Relaxed structures from a DFT study of B on S's site in Zn4SeS3 (P-43m)

They can include metastable forms and reference structures, such as a clean host or a free molecule. Learned potentials proposed many of the starting structures, and made any amorphous part.

A periodic cell (BS17Se6Zn24, charge +2, atomic moments summing to 0.6 μB), relaxed in r2SCAN:
48
Lattice="-5.4591 -5.4591 5.4591 -5.4591 5.4591 5.4591 -5.4591 0 -10.9182" pbc="T T T"
S -8.12 0.051 -8.251
Zn -6.714 1.383 -6.98
S -8.052 -2.634 -5.595
S -8.182 2.649 -5.582
Se -10.863 -0.008 -5.494
Se -5.495 0.025 -5.306
Zn -9.246 -4.21 -4.598
Zn -9.471 1.365 -4.062
Zn -6.898 -1.397 -3.946
S -10.855 2.76 -2.799
S -8.299 -0.088 -2.674
S -2.696 -0.036 -2.685
S -5.509 2.682 -2.689
S -8.815 -4.794 -2.412
B -10.143 -3.593 -2.011
Zn -12.243 1.401 -1.531
Zn -9.574 -1.602 -1.38
Zn -4.066 -1.41 -1.388
Zn -6.942 1.326 -1.379
Zn -9.696 3.998 -1.253
Zn -6.839 -3.854 -1.248
Se -10.936 -0.016 -0.05
Se -5.459 0.007 -0.014
S -8.217 2.738 -0.023
S -8.158 -2.648 0.215
Zn -12.008 -1.793 1.039
Zn -9.518 1.389 1.395
Zn -4.069 1.399 1.369
Zn -6.88 4.053 1.389
Zn -9.448 -4.079 1.52
Zn -6.816 -1.277 1.498
S -5.429 -2.694 2.726
S -10.925 2.713 2.731
S -5.469 2.714 2.679
S -8.211 0.057 2.771
Zn -6.829 -4.025 3.999
Zn -9.575 -1.363 4.009
Zn -4.012 -1.351 3.959
Zn -4.07 4.014 3.97
Zn -6.85 1.445 4.059
S -8.23 -2.746 5.381
Se -10.981 0 5.425
Se -5.466 5.423 5.381
S -8.189 2.728 5.466
Zn -7.197 -1.087 6.482
Zn -9.576 1.423 6.815
Zn -6.857 4.054 6.837
S -8.212 0.021 8.162

A periodic cell (BS17Se6Zn24, charge +1), relaxed in r2SCAN with forces of up to 0.11 eV/Å left:
48
Lattice="-5.4591 -5.4591 5.4591 -5.4591 5.4591 5.4591 -5.4591 0 -10.9182" pbc="T T T"
Zn -6.967 -1.318 -9.319
Zn -6.966 1.613 -7.08
Zn -9.596 -1.456 -6.725
Se -5.405 0.205 -5.7
S -7.969 -2.669 -5.534
S -8.235 2.733 -5.445
Se -11.038 -0.189 -5.249
Se -11.012 -4.697 -4.654
Zn -6.69 -1.24 -4.194
Zn -9.539 1.325 -4.062
Zn -8.924 -3.722 -3.755
Zn -12.473 -1.638 -3.812
B -10.97 -3.242 -3.207
S -8.153 -0.063 -2.814
S -5.444 2.689 -2.778
S -10.867 2.783 -2.78
S -2.697 0.033 -2.672
S -13.685 0.027 -2.642
Zn -9.527 -1.839 -1.876
Zn -9.441 4.123 -1.472
Zn -4.046 -1.417 -1.412
Zn -12.155 1.356 -1.399
Zn -6.888 1.379 -1.45
Se -10.741 -0.212 -0.247
S -8.152 -2.735 -0.083
Se -5.514 -0.05 -0.037
S -8.176 2.751 -0.041
Zn -9.448 -4.042 1.348
Zn -12.184 -1.395 1.282
Zn -9.491 1.319 1.281
Zn -6.889 -1.422 1.398
Zn -4.221 1.349 1.412
Zn -6.885 4.076 1.411
S -10.839 2.747 2.611
S -13.393 -0.036 2.731
S -8.204 -0.013 2.739
S -5.501 -2.757 2.808
S -2.933 0.014 2.838
S -5.567 2.705 2.832
Zn -3.933 3.874 3.899
Zn -9.603 -1.379 4.029
Zn -7.002 -3.916 4.149
Zn -12.167 1.444 4.078
Zn -6.923 1.3 4.201
S -8.393 -2.704 5.522
Se -10.885 0.011 5.519
S -8.156 2.794 5.54
Zn -9.53 1.435 6.899

A periodic cell (BS17Se6Zn24, atomic moments summing to 0.6 μB), relaxed in r2SCAN with forces of up to 0.10 eV/Å left:
48
Lattice="-5.4591 -5.4591 5.4591 -5.4591 5.4591 5.4591 -5.4591 0 -10.9182" pbc="T T T"
Zn -6.884 -1.337 -9.464
Zn -6.962 1.688 -7.072
Zn -9.534 -1.429 -6.801
Zn -9.623 4.097 -6.732
Se -5.489 0.158 -5.601
S -8.135 -2.718 -5.448
S -8.268 2.731 -5.424
Se -10.915 -5.335 -5.316
Se -10.955 -0.085 -5.333
Zn -6.808 -1.308 -4.132
Zn -9.541 1.404 -3.995
Zn -9.448 -3.838 -3.857
S -5.452 -2.708 -2.776
S -8.16 -0.001 -2.738
S -2.748 0.001 -2.717
S -5.469 2.723 -2.749
S -10.935 2.754 -2.704
S -13.722 0.018 -2.625
B -10.788 -2.932 -2.518
Zn -9.459 -1.583 -1.569
Zn -6.83 -4.051 -1.406
Zn -4.072 -1.413 -1.391
Zn -12.27 1.393 -1.357
Zn -6.876 1.423 -1.399
Zn -9.518 4.113 -1.403
Se -10.845 -0.088 -0.076
S -8.145 -2.741 0.013
Se -5.487 0 0.002
S -8.205 2.752 -0.001
Zn -12.309 -1.398 1.349
Zn -9.514 -4.059 1.376
Zn -6.867 -1.395 1.425
Zn -9.528 1.378 1.372
Zn -6.875 4.052 1.426
Zn -4.133 1.375 1.466
S -13.595 -0.002 2.72
S -5.49 -2.723 2.777
S -8.203 -0.002 2.755
S -2.805 0.001 2.791
S -5.502 2.729 2.808
Zn -9.568 -1.402 4.045
Zn -6.873 -4.079 4.094
Zn -6.889 1.372 4.135
S -8.276 -2.774 5.474
Se -10.916 0.003 5.489
S -8.198 2.748 5.511
Zn -7.155 -1.324 6.821
Zn -9.545 1.432 6.901

A periodic cell (BS17Se6Zn24, atomic moments summing to 0.6 μB), relaxed in r2SCAN with forces of up to 0.14 eV/Å left:
48
Lattice="-5.4591 -5.4591 5.4591 -5.4591 5.4591 5.4591 -5.4591 0 -10.9182" pbc="T T T"
Zn -6.891 -1.344 -9.481
Zn -6.942 1.616 -7.023
Zn -9.553 -1.392 -6.769
Se -5.494 0.124 -5.562
S -8.135 -2.726 -5.461
S -8.255 2.744 -5.444
Se -10.924 -5.323 -5.31
Se -11.01 -0.081 -5.339
Zn -6.791 -1.365 -4.142
Zn -9.589 1.409 -4.068
Zn -9.455 -3.809 -3.836
Zn -12.403 -1.574 -3.844
B -11.089 -2.967 -2.963
S -8.133 0.037 -2.798
S -2.739 0.005 -2.714
S -10.926 2.762 -2.722
Zn -4.064 -1.395 -1.382
Zn -12.323 1.418 -1.433
Zn -6.849 1.452 -1.407
Zn -9.522 4.127 -1.414
Zn -15.055 -1.313 -1.302
Zn -9.192 -1.214 -1.221
Se -10.916 -0.045 -0.056
S -8.12 -2.769 0.028
Se -5.493 0.009 0.004
S -8.206 2.755 -0.012
Zn -9.535 -4.079 1.399
Zn -12.331 -1.43 1.384
Zn -9.51 1.395 1.382
Zn -4.112 1.409 1.438
Zn -6.867 4.051 1.428
Zn -6.829 -1.4 1.459
S -10.901 -2.715 2.717
S -13.598 0.003 2.705
S -8.196 0.006 2.742
S -10.899 2.747 2.698
S -5.469 -2.733 2.786
S -2.809 0.001 2.773
S -5.487 2.748 2.804
Zn -12.271 1.382 4.023
Zn -6.893 -4.054 4.114
Zn -9.531 -1.383 4.078
Zn -6.87 1.381 4.128
S -8.254 -2.735 5.482
Se -10.919 0.01 5.489
S -8.198 2.752 5.494
Zn -9.529 1.425 6.894
S -8.237 0.007 8.234

A periodic cell (BS17Se6Zn24, charge +3), relaxed in r2SCAN with forces of up to 0.10 eV/Å left:
48
Lattice="-5.4591 -5.4591 5.4591 -5.4591 5.4591 5.4591 -5.4591 0 -10.9182" pbc="T T T"
Zn -6.853 -1.339 -9.5
Zn -7.297 1.071 -6.518
S -8.018 -2.815 -5.559
Se -5.401 0.078 -5.545
S -8.282 2.8 -5.47
Se -10.896 -5.24 -5.215
Se -10.688 -0.526 -4.924
Zn -6.587 -1.549 -4.232
Zn -9.539 1.558 -4.029
Zn -9.364 -3.717 -3.86
B -9.511 -1.392 -3.522
S -8.21 -0.197 -2.974
S -5.514 2.717 -2.801
S -2.739 -0.033 -2.674
S -10.948 2.742 -2.722
Zn -12.208 1.246 -1.471
Zn -9.494 4.086 -1.486
Zn -9.491 -1.839 -1.431
Zn -4.083 -1.437 -1.412
Zn -6.657 1.644 -1.16
Se -10.824 -0.224 -0.172
S -8.123 -2.849 0.038
Se -5.51 -0.064 -0.007
S -8.26 2.741 -0.003
Zn -9.523 1.254 1.308
Zn -6.888 -1.419 1.413
Zn -12.332 -1.344 1.358
Zn -6.912 4.07 1.41
Zn -9.485 -4.094 1.464
Zn -4.206 1.366 1.457
S -2.863 -0.046 2.749
S -13.632 0.053 2.696
S -10.857 2.619 2.694
S -5.551 -2.756 2.769
S -8.213 -0.061 2.756
S -5.514 2.754 2.809
Zn -7.185 1.638 3.846
Zn -4.029 -1.606 4.01
Zn -9.616 -1.436 4.029
Zn -6.874 -4.119 4.127
Zn -12.252 1.322 4.065
Zn -4.242 4.191 4.18
S -8.358 -2.842 5.427
Se -10.909 -0.054 5.493
S -8.211 2.738 5.533
Zn -7.446 -1.226 6.629
Zn -9.619 1.429 6.882
S -8.319 0.021 8.248

A periodic cell (BS17Se6Zn24, charge +4, atomic moments summing to 0.5 μB), relaxed in r2SCAN:
48
Lattice="-5.4591 -5.4591 5.4591 -5.4591 5.4591 5.4591 -5.4591 0 -10.9182" pbc="T T T"
Se -5.535 0.046 -10.835
Zn -7.26 1.041 -6.515
Se -5.405 0.045 -5.496
S -8.256 2.757 -5.453
S -8.35 -2.5 -5.228
Se -10.797 -0.298 -5.141
Zn -9.306 -4.296 -4.192
B -9.382 -1.393 -4.067
Zn -6.519 -1.443 -4.023
Zn -9.597 1.593 -4.025
S -8.346 -0.233 -2.957
S -5.47 2.704 -2.767
S -2.751 -0.037 -2.682
S -10.967 2.785 -2.667
Zn -12.077 1.091 -1.703
Zn -4.031 -1.435 -1.36
Zn -9.483 4.043 -1.371
Zn -9.273 -1.278 -1.144
Zn -6.607 1.673 -1.119
S -8.161 -2.821 0.025
Se -10.955 -0.069 -0.001
Se -5.502 -0.078 -0.005
S -8.233 2.711 0.047
Zn -12.343 -1.452 1.431
Zn -6.889 -1.434 1.412
Zn -1.436 -1.405 1.419
Zn -9.511 1.325 1.412
Zn -4.171 1.352 1.421
Zn -6.897 4.069 1.443
Zn -9.484 -4.093 1.462
S -5.553 -2.794 2.725
S -2.815 -0.035 2.723
S -8.196 -0.066 2.757
S -13.612 -0.04 2.772
S -10.843 2.635 2.789
S -5.503 2.695 2.768
Zn -4.186 -1.448 3.88
Zn -7.096 1.554 3.898
Zn -9.593 -1.41 4.046
Zn -6.914 -4.084 4.074
Zn -12.275 1.348 4.093
Zn -4.221 4.048 4.131
S -8.323 -2.822 5.436
Se -10.939 -0.065 5.492
S -8.19 2.679 5.536
Zn -7.401 -1.186 6.608
Zn -9.622 1.398 6.849
S -8.34 0 8.263

A periodic cell (BS35Se12Zn48, charge -3), relaxed in r2SCAN:
96
Lattice="5.4591 10.9182 5.4591 5.4591 5.4591 -10.9182 -5.4591 10.9182 -5.4591" pbc="T T T"
Zn 1.182 17.977 -14.785
S 2.728 10.917 -13.64
S 0.007 13.655 -13.645
Zn 1.405 15.026 -12.306
Zn 3.977 17.781 -12.319
Se 0.018 10.916 -10.932
Se 5.418 10.918 -10.915
S 2.72 13.641 -10.925
Se -0.035 16.366 -10.914
S 2.722 19.128 -10.904
Se 5.455 21.853 -10.908
Zn 1.4 17.761 -9.575
Zn 1.418 12.31 -9.501
Zn -1.379 14.989 -9.512
Zn 4.054 14.956 -9.532
Zn 6.847 17.751 -9.513
Zn 4.035 20.416 -9.534
Zn 4.291 9.313 -9.281
S 0.026 8.175 -8.195
B 5.461 8.157 -8.186
S 2.727 10.935 -8.206
S 8.192 10.945 -8.177
S -0.005 13.631 -8.196
S 5.453 13.636 -8.194
S 2.728 16.363 -8.193
S 5.456 19.104 -8.196
S 2.736 21.854 -8.181
Zn 4.268 7.059 -7.059
Zn 6.626 9.313 -7.084
Zn 1.47 9.517 -6.861
Zn 4.058 12.266 -6.851
Zn 1.384 14.963 -6.879
Zn 6.853 14.953 -6.866
Zn 4.069 17.753 -6.878
Zn 1.393 20.432 -6.885
Zn 4.074 23.251 -6.852
Zn -1.397 12.329 -6.84
Zn 9.529 17.749 -6.792
Zn 6.881 20.387 -6.849
S -2.715 8.183 -5.468
Se -5.409 10.888 -5.469
Se 0.003 10.899 -5.475
Se 5.492 10.928 -5.452
S -2.719 13.627 -5.485
S 2.711 13.645 -5.46
S 8.195 13.646 -5.453
Se -0.013 16.364 -5.474
Se 5.462 16.369 -5.454
S 2.738 19.101 -5.476
S 8.196 19.108 -5.471
S 2.724 2.724 -5.447
Se 0.003 5.444 -5.439
S 2.715 8.167 -5.434
Zn 1.415 6.872 -4.05
Zn 4.055 9.528 -4.12
Zn 1.362 12.315 -4.061
Zn 6.83 12.326 -4.063
Zn -1.475 14.981 -4.06
Zn 4.045 14.964 -4.073
Zn 9.526 15.021 -4.061
Zn 1.397 17.753 -4.089
Zn 6.937 17.757 -4.062
Zn 4.091 20.422 -4.07
Zn -1.403 9.54 -4.04
S 0.016 19.095 -2.763
S 0.004 2.714 -2.711
S 2.717 5.447 -2.727
S -0.009 8.185 -2.736
S 5.457 8.188 -2.747
S -2.729 10.896 -2.75
S 2.712 10.918 -2.732
S 5.424 13.647 -2.709
S -0.027 13.652 -2.726
S 8.179 16.337 -2.704
S 2.729 16.377 -2.728
S 2.753 21.821 -2.742
Zn -1.377 6.859 -1.381
Zn 4.051 6.858 -1.428
Zn 1.379 9.511 -1.413
Zn 4.029 12.306 -1.399
Zn 1.374 14.975 -1.4
Zn 6.857 14.974 -1.415
Zn -1.417 17.778 -1.427
Zn 4.088 17.775 -1.396
Zn 1.391 20.427 -1.416
Zn 1.395 4.067 -1.339
S 2.722 8.19 -0.018
Se -0.014 10.92 -0.013
Se 5.458 10.917 -0.002
S 2.718 13.649 0.014
Zn 1.393 6.807 1.385
Zn 4.046 9.503 1.387
Zn 6.868 12.314 1.418
Zn 4.07 14.967 1.432
Zn 1.412 17.786 1.411
S 2.732 10.904 2.728

A periodic cell (BS35Se12Zn48, charge -1, atomic moments summing to 1.2 μB), relaxed in r2SCAN:
96
Lattice="5.4591 10.9182 5.4591 5.4591 5.4591 -10.9182 -5.4591 10.9182 -5.4591" pbc="T T T"
Se 0.066 16.48 -16.267
Zn 1.426 18.023 -14.73
S 2.733 10.922 -13.628
S 0.001 13.669 -13.639
Zn 1.382 15.035 -12.296
Zn 4.077 12.281 -12.247
Se -0.067 16.491 -11.016
S 2.716 13.665 -10.918
S 2.763 19.101 -10.918
Se 5.396 10.829 -10.813
Zn -1.379 15.04 -9.566
Zn 1.385 17.777 -9.571
Zn 1.4 12.326 -9.514
Zn 4.065 14.971 -9.528
Zn 4.055 20.438 -9.53
Zn 6.867 23.249 -9.496
Zn 4.036 9.276 -9.278
S -0.011 8.201 -8.189
B 5.463 8.201 -8.183
S -2.731 10.939 -8.171
S 2.699 10.925 -8.184
S 5.456 13.63 -8.199
S -0.011 13.684 -8.212
S 2.72 16.383 -8.22
S 5.458 19.11 -8.195
S 2.72 21.84 -8.2
Zn 4.032 7.1 -7.104
Zn 6.892 9.288 -7.094
Zn 4.074 12.271 -6.855
Zn -1.398 12.358 -6.854
Zn 1.406 14.981 -6.88
Zn 6.846 14.968 -6.88
Zn 4.038 17.782 -6.883
Zn 1.385 20.434 -6.875
Zn 4.041 23.252 -6.877
Zn 1.376 9.548 -6.841
Zn 9.539 17.767 -6.803
Zn 6.851 20.432 -6.848
Se 5.532 10.834 -5.56
S 2.721 2.746 -5.464
S 2.693 8.2 -5.462
S 2.728 13.636 -5.478
S 8.198 13.674 -5.462
Se 0.037 16.406 -5.471
Se 5.426 16.366 -5.488
S 2.731 19.124 -5.465
S 8.154 19.094 -5.458
Se 5.447 21.854 -5.468
S -2.728 8.207 -5.444
Se -0.02 10.947 -5.44
S -2.695 13.676 -5.443
Zn 1.407 6.855 -4.052
Zn 4.076 9.533 -4.126
Zn 1.406 12.324 -4.052
Zn 6.852 12.286 -4.122
Zn -1.366 15.015 -4.067
Zn 4.046 14.964 -4.075
Zn 9.533 15.026 -4.061
Zn 6.822 17.759 -4.082
Zn 4.056 20.462 -4.053
Zn -1.394 9.526 -4.029
Zn 1.411 17.8 -4.046
S 5.457 8.197 -2.756
S 5.455 13.624 -2.762
S 0.006 2.735 -2.704
S 2.727 5.455 -2.716
S -0.006 8.163 -2.705
S -2.697 10.928 -2.705
S 2.738 10.905 -2.75
S 0.014 13.66 -2.723
S -2.687 16.396 -2.73
S 2.738 16.383 -2.73
S 8.15 16.381 -2.745
S 0.016 19.145 -2.713
Zn 4.071 6.865 -1.419
Zn 1.412 9.499 -1.416
Zn -1.365 12.307 -1.375
Zn 4.049 12.313 -1.42
Zn 1.407 14.988 -1.395
Zn 6.842 14.972 -1.423
Zn -1.387 17.801 -1.394
Zn 4.058 17.794 -1.388
Zn 1.389 4.077 -1.342
Zn 1.375 20.496 -1.342
S 2.734 8.172 -0.001
Se 0.041 10.907 0.012
Se 5.459 10.93 -0.005
S 2.741 13.651 0.004
Se 0.012 16.391 0.009
Se 5.454 16.376 0
Zn 1.392 6.812 1.388
Zn 4.054 9.519 1.389
Zn 1.422 12.317 1.418
Zn 6.861 12.333 1.412
Zn 4.066 14.979 1.421
S 2.751 10.917 2.748

A periodic cell (BS35Se12Zn48, charge +1), relaxed in r2SCAN with forces of up to 0.11 eV/Å left:
96
Lattice="5.4591 10.9182 5.4591 5.4591 5.4591 -10.9182 -5.4591 10.9182 -5.4591" pbc="T T T"
S 0.017 13.691 -13.646
S 2.07 17.103 -13.293
B 0.719 18.429 -13.056
Zn 1.256 15.034 -12.212
Zn 4.035 18.002 -12.208
S 2.746 13.709 -10.968
Se 0.021 10.944 -10.929
Se 5.491 10.928 -10.882
Se -0.06 16.409 -10.758
S 2.785 19.223 -10.712
Zn 3.744 9.797 -9.777
Zn 1.401 12.384 -9.558
Zn 6.893 12.358 -9.465
Zn 4.069 15.016 -9.515
Zn 6.863 23.237 -9.484
Zn -1.433 14.975 -9.441
Zn 1.436 17.812 -9.45
Zn 4.127 20.521 -9.403
S 0.008 8.211 -8.196
S 2.706 10.98 -8.168
S 0.034 13.661 -8.184
S 5.461 13.679 -8.191
S 2.759 16.38 -8.158
S 5.504 19.103 -8.164
S 2.738 21.903 -8.152
Zn 4.286 6.849 -7.125
Zn 6.896 9.344 -7.011
Zn -1.365 12.303 -6.949
Zn 6.867 15.003 -6.857
Zn 6.859 20.446 -6.869
Zn 1.414 20.47 -6.86
Zn 1.442 9.494 -6.845
Zn 4.127 12.324 -6.831
Zn 1.437 14.984 -6.841
Zn 4.091 17.78 -6.843
Zn 4.061 23.286 -6.843
S 2.828 8.16 -5.564
Se 5.538 10.859 -5.553
S -2.653 13.737 -5.582
Se 0.001 10.941 -5.457
S 2.735 13.623 -5.459
S 8.193 13.657 -5.48
Se 0.002 16.391 -5.493
S 2.746 19.122 -5.477
S 8.178 19.068 -5.464
S 2.734 2.76 -5.441
Se 5.47 16.375 -5.441
Zn -3.855 12.185 -4.542
Zn -1.039 9.105 -4.427
Zn 1.519 6.848 -4.16
Zn 4.106 9.517 -4.144
Zn 6.86 12.288 -4.112
Zn -1.385 15.044 -4.051
Zn 4.069 14.95 -4.077
Zn 1.411 17.774 -4.107
Zn 4.071 20.442 -4.096
Zn 1.413 12.333 -4.021
Zn 9.481 14.963 -4.05
Zn 6.852 17.746 -4.014
S 2.76 10.906 -2.774
S 5.47 13.625 -2.761
S 2.73 16.371 -2.772
S -0.003 19.086 -2.77
S 2.731 21.844 -2.766
S -2.705 5.467 -2.723
S 2.72 5.498 -2.705
S 0.084 8.138 -2.727
S 5.459 8.235 -2.717
S -0.005 13.69 -2.738
S -2.713 16.399 -2.717
S 8.194 16.36 -2.72
Zn 1.358 4.099 -1.465
Zn 4.08 17.733 -1.473
Zn 1.395 20.419 -1.502
Zn -1.391 6.869 -1.402
Zn 4.071 6.909 -1.403
Zn 1.433 9.572 -1.406
Zn 4.066 12.318 -1.431
Zn 1.41 15.013 -1.398
Zn 6.85 14.957 -1.423
Zn -1.384 17.779 -1.387
Se -0.052 10.947 -0.073
S 2.703 19.073 -0.057
S 2.712 8.204 -0.003
Se 5.448 10.925 -0.007
S 2.73 13.651 -0.03
Se 0.023 16.406 0.021
Se 5.47 16.386 -0.022
Zn 4.05 9.52 1.385
Zn 1.374 12.322 1.353
Zn 6.85 12.327 1.356
Zn 4.05 14.989 1.355
S 2.71 10.929 2.696
S 5.455 13.668 2.693
Zn 4.051 12.341 3.974
Se 5.409 10.88 5.374

A periodic cell (BS35Se12Zn48, charge +3), relaxed in r2SCAN:
96
Lattice="5.4591 10.9182 5.4591 5.4591 5.4591 -10.9182 -5.4591 10.9182 -5.4591" pbc="T T T"
Zn 1.387 14.957 -12.339
Se 5.452 5.492 -10.888
S -2.709 13.671 -10.928
S 2.752 13.65 -10.901
Se 0.047 16.4 -10.922
S 2.753 19.066 -10.903
Se 5.839 10.492 -10.332
Zn 3.62 9.754 -9.772
Zn 1.354 12.335 -9.547
Zn -1.38 14.974 -9.522
Zn 4.09 15.043 -9.547
Zn 1.424 17.793 -9.466
Zn 4.057 20.451 -9.505
B 6.903 10.014 -8.667
S 2.681 10.964 -8.152
S 0.04 13.68 -8.21
S 5.466 13.704 -8.204
S 2.765 16.389 -8.21
S 0.029 19.131 -8.197
S 5.456 19.091 -8.227
S 2.736 21.838 -8.199
S 5.482 24.541 -8.196
Zn -1.261 12.229 -6.958
Zn 1.373 9.483 -6.862
Zn 4.135 12.307 -6.863
Zn 1.483 14.974 -6.888
Zn 6.89 15.018 -6.862
Zn 4.076 17.789 -6.86
Zn 6.784 20.423 -6.901
Zn 1.424 20.453 -6.851
Zn 4.041 23.237 -6.873
Zn 6.781 9.228 -6.819
Zn 3.691 6.514 -6.548
Se 5.52 10.86 -5.518
S -2.548 13.592 -5.528
S 2.784 13.637 -5.501
S 8.187 13.65 -5.469
Se 0.093 16.416 -5.532
Se 5.466 16.378 -5.473
S 2.746 19.112 -5.472
S 8.133 19.059 -5.518
Se 5.451 21.84 -5.478
S 2.721 8.206 -5.427
Se 0.056 10.897 -5.441
Zn -3.664 12.024 -4.343
Zn -1.164 14.915 -4.192
Zn -1.362 9.48 -4.101
Zn 4.115 9.542 -4.054
Zn 1.456 12.345 -4.097
Zn 6.868 12.282 -4.075
Zn 4.079 14.97 -4.075
Zn 1.44 17.791 -4.06
Zn 4.054 20.43 -4.08
Zn 1.378 6.817 -4.049
Zn 9.542 14.932 -4.049
Zn 6.799 17.771 -4.046
S 2.783 10.964 -2.784
S 5.464 13.619 -2.772
S 8.157 16.341 -2.776
S 2.749 16.372 -2.757
S 0.027 2.757 -2.712
S 2.742 5.46 -2.718
S 0.037 8.186 -2.717
S -2.654 10.879 -2.689
S 0.057 13.651 -2.73
S 0.014 19.115 -2.741
S 5.45 19.112 -2.731
S 2.744 21.834 -2.744
Zn -1.635 7.095 -1.647
Zn 1.43 9.631 -1.479
Zn 1.53 3.945 -1.445
Zn 4.103 6.865 -1.439
Zn -1.344 12.345 -1.4
Zn 4.092 12.327 -1.394
Zn 6.822 14.918 -1.422
Zn 1.466 14.982 -1.411
Zn 4.043 17.772 -1.423
Zn 1.403 20.45 -1.415
Zn -1.293 17.857 -1.293
S 2.806 8.322 -0.143
Se 0.043 10.94 -0.021
Se 5.507 10.95 0.002
S 2.767 13.657 0.002
Se 0.017 16.334 -0.011
Se 5.474 16.386 -0.032
S 2.722 19.098 -0.009
Zn 1.438 7.247 1.268
Zn 4.113 9.558 1.387
Zn 1.438 12.333 1.388
Zn 6.898 12.342 1.398
Zn 4.107 14.979 1.37
Zn 1.398 17.749 1.37
S 2.893 5.674 2.391
S 2.76 10.925 2.718
S 2.751 16.342 2.733
Zn 4.092 12.32 4.015

A periodic cell (BS35Se12Zn48, charge -2, atomic moments summing to 0.6 μB), relaxed in r2SCAN:
96
Lattice="5.4591 10.9182 5.4591 5.4591 5.4591 -10.9182 -5.4591 10.9182 -5.4591" pbc="T T T"
Zn 1.291 18.171 -14.887
S 2.726 10.934 -13.642
S 0 13.668 -13.648
S 2.707 21.804 -13.603
Zn 4.075 12.319 -12.283
Zn 1.386 15.059 -12.33
Zn 4.03 17.757 -12.323
Zn 4.031 23.227 -12.339
Se -0.053 16.435 -10.955
Se 0.008 10.933 -10.93
Se 5.403 10.876 -10.885
S 2.709 13.674 -10.937
S 2.774 19.076 -10.855
Zn 6.851 12.241 -9.51
Zn 1.439 12.305 -9.509
Zn -1.372 15.01 -9.536
Zn 4.06 14.955 -9.528
Zn 1.394 17.734 -9.534
Zn 4.06 20.449 -9.516
Zn 4.175 9.152 -9.432
S 0.016 8.191 -8.187
B 5.453 8.19 -8.192
S 2.757 10.89 -8.231
S 5.456 13.626 -8.194
S 0.014 13.652 -8.211
S 2.734 16.352 -8.18
S 5.45 19.098 -8.194
S 2.729 21.856 -8.184
S 2.764 5.498 -8.148
Zn 4.183 7.242 -6.937
Zn 6.737 9.142 -6.948
Zn 1.431 9.558 -6.864
Zn 4.065 12.25 -6.865
Zn -1.385 12.328 -6.881
Zn 1.393 14.958 -6.853
Zn 6.846 14.953 -6.867
Zn 4.062 17.756 -6.863
Zn 1.397 20.436 -6.873
Zn 6.848 20.431 -6.874
Zn 4.062 23.267 -6.857
Zn 9.528 17.742 -6.841
S 2.724 2.745 -5.452
S -2.718 8.205 -5.46
Se -0.007 10.931 -5.459
Se 5.516 10.88 -5.496
S 2.732 13.624 -5.46
S -2.674 13.69 -5.522
S 8.204 13.669 -5.453
Se 0.013 16.39 -5.459
Se 5.46 16.364 -5.453
S 2.74 19.109 -5.464
S 8.14 19.072 -5.521
Se 0.003 5.462 -5.446
S 2.683 8.237 -5.395
Se -5.406 10.979 -5.417
Zn 4.072 9.572 -4.076
Zn 6.843 12.316 -4.093
Zn -1.428 15.012 -4.05
Zn 4.051 14.96 -4.069
Zn 9.529 15.048 -4.054
Zn 1.41 17.783 -4.051
Zn 4.085 20.436 -4.065
Zn 1.392 6.88 -4.039
Zn -1.42 9.563 -4.029
Zn 1.389 12.32 -4.047
Zn 6.898 17.75 -4.047
S -2.758 10.969 -2.766
S 0.004 2.733 -2.721
S 2.735 5.474 -2.738
S -0.017 8.203 -2.72
S 5.466 8.197 -2.742
S 2.728 10.936 -2.703
S -0.012 13.655 -2.724
S 5.463 13.657 -2.723
S 2.738 16.379 -2.722
S 0.006 19.112 -2.726
S 2.739 21.827 -2.734
Zn 1.396 4.105 -1.38
Zn 4.068 6.867 -1.414
Zn 1.394 9.509 -1.395
Zn 4.071 12.332 -1.385
Zn 1.385 14.978 -1.4
Zn 6.886 15.018 -1.419
Zn 4.078 17.791 -1.389
Zn 1.377 20.469 -1.37
S 2.719 8.163 0.001
Se 0.005 10.918 0.006
Se 5.464 10.917 0.011
S 2.73 13.658 0.011
Se 0.006 16.399 0.005
Zn 4.048 9.494 1.388
Zn 1.408 12.311 1.41
Zn 6.869 12.326 1.414
Zn 4.064 14.987 1.422
Zn 1.407 17.803 1.407
S 2.73 10.895 2.723
